{"formula": "Sc4H7", "sg": "P-43m", "xc": "r2SCAN", "density [g/cm³]": 2.87, "energy above competing phases [meV/atom]": 11, "cohesive energy [eV/atom]": 3.65, "states at Fermi level [per eV per atom]": 0.19}
{"formula": "Eu3Be3Si2As", "sg": "P-6m2", "xc": "r2SCAN+rVV10", "density [g/cm³]": 5.86, "cohesive energy [eV/atom]": 4.14, "states at Fermi level [per eV per atom]": 0.60}
{"formula": "HoIr2B2", "sg": "Fddd", "xc": "PBE", "density [g/cm³]": 12.95, "energy above competing phases [meV/atom]": -45, "states at Fermi level [per eV per atom]": 0.45}
{"formula": "KFeMo2O8", "sg": "P-3m1", "xc": "r2SCAN", "density [g/cm³]": 3.49, "cohesive energy [eV/atom]": 5.37, "expt.": "KFeMo2O8 (P-3c1): density 3.36 g/cm³ (directly measured density)"}